DFT results

As2Se3 [P-3m1, trigonal] by r2SCAN+D3(BJ) (remark: without LO-TO splitting) → highest-frequency Γ mode without LO–TO splitting 258 cm⁻¹
Ga2AlAsSb2 [I-4m2, tetragonal] by PET-OMat-S (machine-learned potential) (remark: without LO-TO splitting) → highest-frequency Γ mode without LO–TO splitting 228 cm⁻¹
Y2ZrO5 [Cmcm] by SevenNet-0 (machine-learned potential) (remark: without LO-TO splitting) → highest-frequency Γ mode without LO–TO splitting 675 cm⁻¹
Zr2Cd [I4/mmm, tetragonal] by PET-OMAD-S (machine-learned potential) (remark: without LO-TO splitting) → highest-frequency Γ mode without LO–TO splitting 168 cm⁻¹